Computed values

r2SCAN meta-GGA gives Ca4 Cu3 Ga1 (space group Amm2, no. 38) (element: H) an average binding energy Eb of H in the voids of the host lattice of 0.540 eV atom⁻¹, a relative volume change on filling with hydrogen of 3.9 %, a number of H atoms inserted per formula unit of 4 and an energy above competing phases after full H insertion of 159 meV atom⁻¹.